Simulation summary

orthorhombic CaLaCuTe3 (space group Cmcm, No. 63), mercury replacing copper (Hg(Cu)), substitution level 1/6 / vdW-DF-C09 (remark: doubtful: it includes the strain energy of another functional's geometry) / substitution energy: 0.57 eV
trigonal TiSi2C3 (space group P3m1, No. 156), (11-20) face, 9.4-Å-thick slab / HSE06 / computed band gap: 1.50 eV
Mg4IrRhSn2 (space group P-6m2), neutral Rh-on-Mg antisite (next to 1 Ir, 4 Mg, 3 Rh and 3 Sn), 32-atom cell / r²SCAN+SOC / density of states within about 0.4 eV of the Fermi level: 0.411 states/eV per atom
tetragonal ordered In0.6Ga0.4N (space group I-4m2, No. 119), scandium replacing indium (Sc(In)) (site 2 of 2), substitution level 1/15 / HSE06 (remark: doubtful: it includes the strain energy of another functional's geometry) / substitution energy: -3.67 eV
monoclinic Y2Rh2Zn (space group C2/c, No. 15), (010) face, 8.0-Å-thick slab / WC / density of states within about 0.2 eV of the Fermi level: 0.579 states/eV per atom
FrIBrCl (space group R3m), Te substituting for I, 1 in 8 / r2SCAN / lattice constant a: 6.576 Å / lattice constant c: 12.77 Å / mean distance from the doped site to its 2 nearest neighbours: 2.652 Å / change in volume per atom: -0.256 %
tetragonal Zn2InAl2 (space group I4/mmm, No. 139), (100) face, 9.9-Å-thick slab / HSE06 / work function: 4.43 eV
orthorhombic MgZnAgF5 (space group Cmc2_1, No. 36) / PBEsol / mean electron mass: 0.49 m_e
Ir2Rh, slab cut parallel to the (001) plane, thickness ≈ 11 Å / HSEsol / work function: 5.57 eV
copper molybdate-III (space group P-1, No. 2) / r2SCAN (remark: not the ground state) / largest spin moment on one atom: 0.686 μB
tetragonal TiAu2Cu (space group P4/mmm, No. 123) / PET-OMat-S (machine-learned potential) / energy of formation: -0.27 eV/atom
monoclinic KCl2 (space group C2/m, No. 12), (010) face, 6.5-Å-thick slab / TASK / ionization energy: 5.88 eV